r2SCAN+rVV10 gives the reaction SiH2Cl* → SiH2* + Cl* (decomposition of an adsorbed fragment; the group's Cl moves to a surface Si atom that is three or more bonds from its site, and its Si atom bonds to a surface Si atom that is two bonds from its site) at the two atoms of one dimer (Si-SiH2Cl and Si-Cl) on otherwise clean Si(001)-2×1 with an in-plane strain of −3.0% (2.22 nm² cell) a R(Cl-Si) in the transition-state geometry, new bond of 2.32 Å, a transition-state interatomic distance of the Si–Si bond made in the reaction of 3.03 Å, a R(Si-Cl) in the transition-state geometry, bond broken of 2.40 Å and a lower bound on the imaginary frequency of the transition state of 139 cm^-1.

r2SCAN+rVV10 gives the reaction BCl3 → BCl2* + Cl* on dried amorphous SiO2, with strained, exposed Si and 1.4 free OH per nm² (1.45 nm² cell) (remark: one patch of a glass that a learned potential made; the slab has a lower form) a Cl–Si separation at the saddle point for the bond that forms of 3.22 Å, a B–O separation at the saddle point for the bond that forms of 2.10 Å, a Si–O separation at the saddle point for the bond that breaks of 1.72 Å and a lower bound on the imaginary frequency of the transition state of 170 cm^-1.